Calculated properties

TASK predicts that an O vacancy near the interface of amorphous Al2O3 on amorphous SiO2 (1.2 Å into the amorphous Al2O3 from interface 2) (remark: one site in one model; shallow levels aren't counted; a lower structure may be missing) has a most stable defect charge state with the Fermi energy at the amorphous Al2O3 valence-band edge of 2 e and a stable charge state at the CBM of amorphous Al2O3 of -2 e.